DFT results

crystal; symmetry; system; method; result
YCu2Te3; C2/m; (20-1) surface; r²SCAN+rVV10; work function φ 4.9 eV
BMg8Pt4; No. 227; (111) slab; r²SCAN; specific surface energy 1.1 J/m²